Relaxed structures from a DFT study of interstitial Cu at the Sb core of the 90° Shockley partial in GaSb (F-43m)

They can include metastable forms and reference structures, such as a clean host or a free molecule. Learned potentials proposed many of the starting structures, and made any amorphous part.

The defect in the dipole's cell (CuGa288Sb288, charge -1), relaxed in r2SCAN:
577
Lattice="21.2393 -21.3152 0.0118 23.7565 21.3152 -0.032 0 0 17.3492" pbc="T T T"
Sb 22.119 -18.207 0.015
Ga 24.594 -17.308 0.012
Sb 24.486 -14.652 0.006
Sb 16.969 -14.642 0.008
Ga 19.479 -13.754 0.011
Sb 11.884 -11.117 0.017
Sb 19.444 -11.091 0.007
Ga 21.954 -10.208 0.003
Sb 21.988 -7.548 0.004
Ga 16.985 -6.652 -0.002
Ga 24.496 -6.654 -0.001
Ga 31.914 -6.712 0.003
Ga 9.308 -6.627 0.011
Sb 31.948 -4.07 -0.007
Sb 9.219 -3.961 0.015
Sb 24.619 -3.995 0.001
Ga 4.16 -3.101 0.013
Ga 19.66 -3.113 0.001
Ga 27.133 -3.096 -0.009
Sb 20.014 -0.466 0.004
Ga 22.533 0.449 -0.003
Ga 1.265 0.454 0.039
Sb 22.844 3.098 -0.006
Sb 38.34 3.068 -0.005
Sb 15.509 3.231 -0.005
Ga 33.078 3.911 0.017
Ga 25.366 4.006 -0.011
Ga 40.84 4.014 -0.012
Ga 17.986 4.052 -0.005
Sb 33.092 6.604 -0.01
Sb 18.061 6.683 -0.009
Sb 25.492 6.664 -0.011
Ga 35.632 7.496 -0.006
Ga 20.544 7.562 -0.012
Ga 28.013 7.55 -0.012
Sb 20.574 10.207 -0.016
Sb 28.059 10.214 -0.014
Ga 15.616 11.02 -0.01
Ga 23.06 11.105 -0.017
Ga 30.576 11.103 -0.01
Sb 15.598 13.646 0.005
Sb 23.031 13.759 -0.023
Sb 30.557 13.77 -0.018
Ga 25.52 14.657 -0.019
Sb 25.423 17.313 -0.025
Ga 34.45 -3.314 0.091
Sb 3.799 -0.445 0.1
Ga 8.606 0.43 0.073
Ga 14.939 0.673 0.341
Sb 34.94 -0.726 0.433
Ga 12.654 0.662 1.341
Sb 37.494 -0.688 1.818
Sb 13.23 -3.868 1.999
Sb 11.87 3.153 2.02
Sb 28.188 -14.619 2.15
Sb 30.622 -11.093 2.14
Ga 13.175 -6.558 2.091
Ga 37.989 -3.281 2.093
Ga 15.858 -3.053 2.139
Ga 26.313 0.455 2.127
Ga 42.553 0.489 2.122
Sb 26.621 3.108 2.145
Ga 29.182 3.974 2.139
Ga 7.031 4.058 2.119
Ga 14.28 4.146 2.127
Sb 29.282 6.649 2.145
Ga 9.414 7.596 2.092
Sb 19.298 13.722 2.143
Ga 21.771 14.626 2.145
Sb 21.672 17.278 2.132
Ga 24.135 18.192 2.14
Sb 18.378 -18.187 2.187
Ga 20.873 -17.295 2.186
Sb 20.748 -14.642 2.178
Ga 15.648 -13.811 2.179
Ga 23.243 -13.755 2.173
Sb 15.648 -11.12 2.169
Sb 23.202 -11.099 2.169
Ga 33.116 -10.269 2.157
Ga 10.623 -10.176 2.185
Ga 18.172 -10.216 2.178
Ga 25.693 -10.197 2.168
Sb 33.103 -7.643 2.168
Sb 10.637 -7.476 2.174
Sb 18.214 -7.541 2.184
Sb 25.722 -7.545 2.167
Ga 35.603 -6.872 2.206
Ga 20.744 -6.661 2.176
Ga 28.217 -6.659 2.157
Sb 5.465 -3.969 2.19
Sb 20.875 -3.998 2.184
Sb 28.32 -4.004 2.164
Ga 23.407 -3.095 2.172
Ga 30.821 -3.136 2.176
Ga 7.972 -3.023 2.227
Sb 31.102 -0.481 2.152
Sb 16.406 -0.436 2.238
Sb 23.748 -0.447 2.165
Ga 18.896 0.441 2.196
Sb 34.258 3.005 2.238
Sb 4.597 3.101 2.169
Sb 19.14 3.097 2.165
Ga 36.924 3.793 2.181
Ga 21.635 3.998 2.163
Sb 36.886 6.524 2.163
Sb 21.757 6.653 2.156
Sb 14.347 6.756 2.159
Ga 31.823 7.524 2.162
Ga 16.844 7.554 2.162
Ga 24.256 7.558 2.157
Sb 16.856 10.182 2.164
Sb 24.303 10.217 2.154
Sb 31.86 10.212 2.153
Ga 19.331 11.078 2.153
Ga 26.807 11.115 2.154
Sb 26.791 13.778 2.152
Ga 29.299 14.681 2.157
Sb 23.806 20.854 2.154
Sb 35.579 -4.266 2.253
Ga 5.105 0.46 2.251
Sb 7.692 -0.358 2.413
Ga 33.575 0.418 2.36
Sb 12.668 -0.385 3.869
Ga 12.082 -2.981 4.222
Cu 36.907 -0.298 4.195
Ga 10.669 4.11 4.218
Sb 10.655 6.738 4.244
Sb 16.967 -14.651 4.347
Sb 24.485 -14.65 4.341
Ga 19.481 -13.76 4.348
Ga 26.963 -13.754 4.333
Sb 11.879 -11.126 4.348
Sb 19.448 -11.101 4.341
Sb 26.916 -11.105 4.332
Ga 14.387 -10.174 4.327
Ga 21.957 -10.213 4.339
Ga 29.397 -10.222 4.316
Sb 21.997 -7.555 4.337
Sb 29.401 -7.584 4.329
Sb 14.409 -7.478 4.299
Ga 31.89 -6.754 4.337
Ga 16.955 -6.618 4.35
Ga 24.501 -6.649 4.335
Sb 39.222 -4.065 4.3
Sb 24.631 -3.994 4.336
Ga 4.125 -3.118 4.346
Ga 19.619 -3.093 4.344
Ga 27.141 -3.091 4.338
Sb 3.776 -0.457 4.348
Sb 41.472 -0.499 4.321
Sb 27.453 -0.441 4.338
Ga 1.271 0.462 4.331
Ga 29.976 0.468 4.347
Sb 15.43 3.096 4.27
Sb 22.857 3.1 4.326
Sb 30.396 3.104 4.341
Sb 8.204 3.228 4.322
Ga 17.916 3.978 4.327
Ga 25.382 4.005 4.319
Ga 40.838 4.011 4.329
Sb 18.033 6.631 4.329
Sb 25.508 6.669 4.318
Ga 20.521 7.527 4.324
Ga 35.614 7.484 4.326
Ga 13.127 7.604 4.326
Ga 28.031 7.562 4.315
Sb 13.121 10.225 4.327
Sb 20.56 10.179 4.318
Sb 28.084 10.235 4.316
Ga 15.627 11.027 4.342
Ga 23.046 11.086 4.322
Ga 30.608 11.144 4.321
Sb 23.017 13.742 4.317
Sb 30.622 13.832 4.318
Ga 18.062 14.604 4.31
Ga 25.505 14.639 4.317
Sb 25.397 17.295 4.312
Ga 20.437 18.144 4.313
Sb 22.131 -18.202 4.352
Ga 24.606 -17.3 4.35
Ga 9.391 -6.507 4.351
Sb 31.925 -4.122 4.35
Sb 17.045 -3.945 4.359
Sb 9.418 -3.796 4.355
Ga 34.396 -3.317 4.414
Sb 19.976 -0.446 4.416
Ga 15.151 0.424 4.387
Ga 22.522 0.449 4.353
Sb 38.337 3.039 4.363
Ga 32.986 3.949 4.388
Sb 33.063 6.626 4.352
Sb 15.613 13.648 4.363
Sb 34.515 -0.702 4.53
Ga 39.056 0.452 4.561
Ga 8.8 0.663 4.687
Ga 11.079 0.652 5.692
Sb 11.818 3.143 6.366
Ga 9.427 7.579 6.432
Sb 18.375 -18.209 6.525
Ga 20.868 -17.304 6.524
Sb 20.747 -14.648 6.518
Sb 28.188 -14.61 6.516
Ga 15.64 -13.811 6.509
Ga 23.242 -13.758 6.513
Sb 15.645 -11.122 6.491
Sb 23.2 -11.101 6.509
Sb 30.632 -11.099 6.477
Ga 10.619 -10.182 6.515
Ga 18.171 -10.227 6.505
Ga 25.692 -10.197 6.498
Ga 33.117 -10.241 6.503
Sb 18.218 -7.558 6.499
Sb 33.114 -7.616 6.508
Sb 10.634 -7.483 6.516
Sb 25.721 -7.543 6.505
Ga 35.608 -6.811 6.536
Ga 20.744 -6.672 6.502
Ga 28.217 -6.652 6.5
Ga 13.168 -6.563 6.488
Sb 5.437 -4.005 6.504
Sb 20.873 -4.013 6.497
Sb 28.322 -3.998 6.513
Sb 13.217 -3.871 6.477
Ga 38.049 -3.213 6.503
Ga 7.931 -3.053 6.502
Ga 23.4 -3.107 6.498
Ga 30.823 -3.117 6.52
Sb 23.728 -0.457 6.505
Sb 31.132 -0.469 6.547
Ga 26.231 0.476 6.488
Ga 42.623 0.466 6.506
Sb 4.596 3.114 6.51
Sb 19.117 3.083 6.499
Sb 26.595 3.12 6.5
Ga 36.9 3.823 6.519
Ga 14.302 4.005 6.456
Ga 21.627 3.981 6.492
Ga 29.142 4.014 6.505
Ga 7.041 4.07 6.517
Sb 36.874 6.541 6.495
Sb 21.753 6.642 6.492
Sb 14.328 6.654 6.474
Sb 29.264 6.676 6.498
Ga 16.816 7.521 6.497
Ga 24.256 7.542 6.489
Ga 31.804 7.545 6.517
Sb 16.845 10.162 6.512
Sb 24.3 10.201 6.488
Sb 31.851 10.225 6.5
Ga 19.325 11.062 6.484
Ga 26.804 11.094 6.487
Sb 19.3 13.708 6.476
Sb 26.779 13.756 6.483
Ga 21.773 14.623 6.49
Ga 29.284 14.652 6.482
Sb 21.681 17.277 6.491
Ga 24.148 18.197 6.488
Sb 23.896 20.866 6.504
Sb 35.618 -4.198 6.566
Ga 15.81 -3.013 6.551
Sb 37.545 -0.633 6.635
Sb 7.347 -0.437 6.607
Ga 18.667 0.443 6.578
Ga 4.87 0.453 6.556
Sb 34.253 3.001 6.556
Sb 16.065 -0.353 6.735
Ga 33.686 0.377 6.773
Sb 11.075 -0.415 8.199
Ga 11.715 -3.009 8.547
Ga 29.413 -10.202 8.645
Sb 14.441 -7.531 8.634
Sb 41.412 -0.486 8.638
Ga 38.938 0.45 8.596
Ga 29.871 0.471 8.636
Ga 10.684 4.089 8.554
Sb 10.646 6.716 8.6
Ga 13.13 7.56 8.637
Sb 13.123 10.187 8.641
Sb 22.129 -18.207 8.695
Ga 24.601 -17.305 8.688
Sb 16.959 -14.65 8.679
Sb 24.491 -14.649 8.681
Ga 19.471 -13.758 8.683
Ga 26.956 -13.714 8.673
Sb 11.872 -11.122 8.686
Sb 19.437 -11.097 8.68
Sb 26.922 -11.073 8.669
Ga 14.393 -10.212 8.662
Ga 21.948 -10.211 8.676
Sb 21.979 -7.553 8.678
Sb 29.43 -7.559 8.661
Ga 16.978 -6.658 8.67
Ga 24.485 -6.658 8.673
Ga 31.922 -6.705 8.674
Ga 9.306 -6.626 8.685
Sb 31.982 -4.063 8.685
Sb 39.234 -4.137 8.664
Sb 9.218 -3.961 8.689
Sb 17.101 -3.995 8.665
Sb 24.599 -4.001 8.676
Ga 34.475 -3.256 8.749
Ga 4.163 -3.106 8.691
Ga 19.652 -3.118 8.671
Ga 27.104 -3.095 8.669
Sb 20.001 -0.47 8.671
Sb 27.369 -0.442 8.674
Ga 8.605 0.429 8.749
Ga 1.296 0.457 8.741
Ga 22.512 0.451 8.659
Sb 38.32 3.048 8.667
Sb 8.267 3.108 8.655
Sb 22.841 3.098 8.668
Sb 30.379 3.097 8.675
Sb 15.512 3.231 8.668
Ga 32.984 3.928 8.714
Ga 17.991 4.048 8.668
Ga 25.363 4.007 8.672
Ga 40.822 4.008 8.655
Sb 33.056 6.613 8.691
Sb 18.065 6.68 8.666
Sb 25.492 6.665 8.667
Ga 35.601 7.49 8.661
Ga 20.548 7.561 8.66
Ga 28.012 7.552 8.673
Sb 20.575 10.208 8.659
Sb 28.058 10.215 8.665
Ga 15.611 11.042 8.679
Ga 23.063 11.099 8.658
Ga 30.576 11.098 8.675
Sb 15.588 13.674 8.706
Sb 23.033 13.752 8.658
Sb 30.556 13.767 8.661
Ga 18.065 14.549 8.656
Ga 25.523 14.65 8.656
Sb 25.427 17.306 8.654
Ga 20.418 18.162 8.654
Sb 3.82 -0.447 8.788
Sb 34.91 -0.66 8.962
Ga 14.945 0.671 9.012
Ga 12.658 0.661 10.012
Sb 37.594 -0.588 10.603
Sb 13.229 -3.868 10.673
Sb 11.873 3.152 10.694
Sb 18.374 -18.204 10.846
Sb 20.745 -14.646 10.847
Sb 28.192 -14.617 10.823
Ga 23.239 -13.758 10.844
Sb 15.643 -11.122 10.841
Sb 23.198 -11.103 10.841
Sb 30.632 -11.088 10.81
Ga 33.134 -10.274 10.821
Ga 25.688 -10.202 10.841
Sb 25.714 -7.552 10.838
Sb 33.128 -7.648 10.823
Sb 10.636 -7.476 10.847
Ga 20.734 -6.666 10.85
Ga 28.209 -6.669 10.827
Ga 13.173 -6.558 10.763
Sb 28.302 -4.016 10.828
Ga 38.029 -3.186 10.809
Ga 15.857 -3.053 10.813
Ga 23.381 -3.1 10.845
Ga 30.795 -3.138 10.838
Sb 31.046 -0.484 10.776
Ga 26.177 0.473 10.84
Ga 42.541 0.464 10.821
Sb 4.601 3.102 10.846
Sb 19.141 3.092 10.839
Sb 26.595 3.113 10.845
Ga 36.899 3.824 10.835
Ga 21.635 3.995 10.841
Ga 7.034 4.06 10.794
Ga 14.283 4.145 10.801
Sb 36.871 6.541 10.821
Sb 21.758 6.65 10.831
Sb 29.27 6.661 10.846
Sb 14.348 6.755 10.832
Ga 9.419 7.599 10.764
Ga 16.845 7.552 10.835
Ga 24.256 7.558 10.836
Sb 16.858 10.182 10.84
Sb 24.304 10.216 10.832
Sb 31.858 10.206 10.845
Ga 19.336 11.072 10.835
Ga 26.808 11.116 10.833
Sb 19.304 13.713 10.834
Sb 26.793 13.778 10.83
Ga 21.772 14.629 10.824
Ga 29.301 14.682 10.835
Sb 21.673 17.28 10.82
Ga 24.138 18.19 10.818
Sb 23.803 20.849 10.833
Ga 20.865 -17.299 10.854
Ga 15.64 -13.813 10.851
Ga 10.619 -10.175 10.858
Ga 18.167 -10.219 10.851
Sb 18.206 -7.545 10.858
Ga 35.601 -6.776 10.902
Sb 5.467 -3.969 10.868
Sb 20.856 -4.004 10.858
Ga 7.974 -3.024 10.904
Sb 16.407 -0.437 10.914
Sb 23.658 -0.446 10.861
Ga 18.897 0.437 10.873
Ga 5.112 0.461 10.938
Sb 34.255 2.965 10.887
Ga 29.16 3.993 10.859
Ga 31.818 7.515 10.872
Sb 35.584 -4.143 10.954
Ga 33.577 0.346 11.037
Sb 7.696 -0.358 11.094
Sb 12.67 -0.385 12.543
Ga 38.738 0.424 12.825
Ga 12.084 -2.98 12.897
Sb 41.3 -0.467 12.942
Ga 29.889 0.428 12.941
Sb 15.429 3.097 12.947
Ga 10.671 4.11 12.893
Sb 10.655 6.739 12.918
Sb 22.122 -18.206 13.023
Ga 24.599 -17.306 13.023
Sb 16.966 -14.66 13.012
Sb 24.478 -14.657 13.014
Ga 19.476 -13.766 13.015
Ga 26.956 -13.766 13.006
Sb 11.878 -11.12 13.02
Sb 19.444 -11.106 13.012
Sb 26.906 -11.12 13.004
Ga 14.389 -10.171 12.998
Ga 21.952 -10.219 13.01
Ga 29.388 -10.249 12.986
Sb 21.988 -7.56 13.01
Sb 29.383 -7.618 12.994
Sb 14.408 -7.476 12.973
Ga 31.882 -6.84 12.988
Ga 24.491 -6.659 13.006
Ga 16.954 -6.617 13.025
Ga 9.394 -6.508 13.028
Sb 31.883 -4.226 12.978
Sb 39.223 -4.062 12.996
Sb 24.608 -4.003 13.003
Sb 17.042 -3.944 13.036
Sb 9.421 -3.797 13.031
Ga 4.126 -3.113 13.022
Ga 19.614 -3.095 13.024
Ga 27.112 -3.104 12.994
Sb 3.766 -0.455 13.028
Sb 27.382 -0.451 12.992
Ga 1.253 0.457 13.014
Sb 22.847 3.102 13.013
Sb 30.419 3.057 13.022
Sb 38.318 3.067 12.981
Sb 8.206 3.228 12.997
Ga 17.916 3.972 13.001
Ga 25.369 4.014 13.01
Ga 40.828 3.994 12.977
Sb 18.034 6.624 13
Sb 33.084 6.571 13.048
Sb 25.502 6.676 13.005
Ga 20.522 7.52 13
Ga 35.619 7.493 12.996
Ga 13.128 7.602 13
Ga 28.023 7.575 13.006
Sb 13.121 10.224 13.002
Sb 20.565 10.17 12.996
Sb 28.083 10.245 13
Ga 15.623 11.034 13.01
Ga 23.046 11.089 12.999
Ga 30.607 11.15 13.003
Sb 15.609 13.66 13.028
Sb 23.018 13.745 12.994
Sb 30.623 13.836 12.997
Ga 18.059 14.605 12.995
Ga 25.506 14.642 12.993
Sb 25.399 17.298 12.99
Ga 20.424 18.196 12.978
Ga 34.305 -3.295 13.126
Sb 19.955 -0.446 13.109
Ga 15.153 0.424 13.064
Ga 22.489 0.454 13.061
Ga 33.053 3.865 13.078
Ga 8.803 0.665 13.364
Sb 33.817 -0.698 13.558
Ga 11.082 0.653 14.368
Sb 31.216 -0.655 14.945
Sb 11.818 3.144 15.042
Ga 30.758 -3.253 15.13
Ga 37.97 -3.163 15.145
Sb 37.72 -0.493 15.053
Ga 42.513 0.451 15.133
Ga 14.301 4.008 15.133
Ga 9.426 7.578 15.108
Sb 19.306 13.699 15.146
Sb 18.356 -18.211 15.188
Ga 20.852 -17.311 15.192
Sb 20.737 -14.654 15.189
Sb 28.186 -14.611 15.191
Ga 15.697 -13.754 15.179
Ga 23.233 -13.769 15.186
Sb 15.672 -11.082 15.164
Sb 23.19 -11.112 15.183
Sb 30.631 -11.101 15.152
Ga 10.624 -10.184 15.192
Ga 18.193 -10.204 15.179
Ga 25.68 -10.216 15.171
Ga 33.119 -10.245 15.182
Sb 25.702 -7.567 15.175
Sb 33.112 -7.621 15.185
Sb 10.637 -7.484 15.193
Sb 18.23 -7.541 15.174
Ga 35.608 -6.812 15.203
Ga 20.754 -6.663 15.178
Ga 28.196 -6.699 15.166
Ga 13.17 -6.563 15.164
Sb 35.576 -4.188 15.234
Sb 28.264 -4.054 15.167
Sb 5.438 -4 15.179
Sb 20.88 -4.005 15.175
Sb 13.218 -3.871 15.153
Ga 7.933 -3.051 15.178
Ga 23.407 -3.103 15.177
Ga 15.81 -3.013 15.23
Sb 23.743 -0.455 15.193
Ga 4.869 0.455 15.23
Ga 26.251 0.474 15.175
Sb 34.51 3.041 15.247
Sb 4.593 3.115 15.183
Sb 19.111 3.083 15.179
Sb 26.608 3.118 15.175
Ga 21.619 3.982 15.175
Ga 29.164 4.001 15.162
Ga 37.028 3.973 15.174
Ga 7.039 4.07 15.192
Sb 21.749 6.641 15.172
Sb 36.944 6.643 15.164
Sb 14.326 6.657 15.151
Sb 29.274 6.667 15.171
Ga 16.816 7.515 15.165
Ga 24.248 7.548 15.169
Ga 31.816 7.536 15.184
Sb 16.847 10.153 15.172
Sb 24.298 10.206 15.166
Sb 31.857 10.219 15.172
Ga 19.327 11.054 15.158
Ga 26.801 11.103 15.166
Sb 26.779 13.763 15.16
Ga 21.769 14.639 15.159
Ga 29.283 14.659 15.157
Sb 21.671 17.297 15.152
Ga 24.14 18.206 15.158
Sb 23.821 20.868 15.159
Sb 7.346 -0.435 15.282
Ga 18.658 0.444 15.269
Sb 16.059 -0.352 15.418
Ga 35.257 0.458 15.426
Sb 11.076 -0.415 16.874
Ga 11.716 -3.009 17.223
Ga 30.13 0.449 17.241
Ga 38.886 0.452 17.219
Ga 10.682 4.09 17.229
Ga 26.952 -13.718 17.348
Sb 26.917 -11.077 17.344
Ga 14.404 -10.204 17.339
Ga 29.408 -10.208 17.321
Sb 29.422 -7.566 17.336
Sb 14.446 -7.525 17.311
Sb 39.221 -4.118 17.281
Sb 17.108 -3.991 17.343
Sb 27.544 -0.454 17.276
Sb 41.369 -0.476 17.327
Sb 8.266 3.108 17.329
Sb 30.468 3.094 17.302
Sb 10.643 6.716 17.277
Ga 13.126 7.564 17.316
Sb 13.118 10.192 17.326
Ga 18.062 14.559 17.305
Ga 20.409 18.172 17.319
